Simulation summary

Fm-3m ScSb(100) on P-4m2 Si3Ge(110) [diamond structure (100)]
functional: r2SCAN+rVV10
minimum interfacial distance: 2.59 Å
interface dipole (ID): -0.368 eV

Pt2Ge(10-10)/MgV2O6(001) stack
functional: r2SCAN+rVV10
minimum interfacial distance: 1.98 Å
interface dipole (ID): 0.307 eV